TaNbC2 in P-6m2, at 3 GPa by PBEsol -> lattice parameter along the a axis 3.078 Å, cell parameter along the c axis 5.297 Å, mass per unit volume 11.38 g/cm^3, average distance from each atom to its closest neighbor 2.216 Å, ⟨d⟩ from the C site to its 6 NNs 2.216 Å
In2GeSiO7 in Cm, #8 by mBJ -> theoretical bandgap 4.40 eV
Al3PAsSb in Imm2 by PBE -> theoretical bandgap 1.07 eV
MnAu3B2C2 in P-6m2, #187 by MS2 -> mean atomic volume 12.3 Å³ per atom
Sb4S3Se3 in P21/m, +1% biaxial strain in the (001) plane by r²SCAN+D3(BJ) -> m_e* 0.35 m₀
Sn2GeSiO8 in I-4, #82 by HSE06@PBE -> theoretical bandgap 2.98 eV
Mo5As4 in I4/m, #87 by PET-OMAD-S (machine-learned potential) -> formation energy -0.29 eV/atom
W2Mo2S5Se3 in P3m1, #156, biaxially strained by +3% in the (0001) plane by PBE+D3(BJ) -> E_strain 25.10 meV atom⁻¹, half-trace of the in-plane stress tensor (compression negative) 7.086 GPa